Task: estimate the DFT (r2SCAN) result for Sb2O2Se in I4/mmm.
Answer: lowest optical phonon at the zone centre (negative if imaginary) -109.8 cm⁻¹

Q: What does PET-OMAD-S+D3(BJ) (machine-learned potential) give for BiAlSb<sub>2</sub>S<sub>6</sub> in #160?
A: The lowest optical phonon at the zone centre (negative if imaginary) is 29.54 cm⁻¹.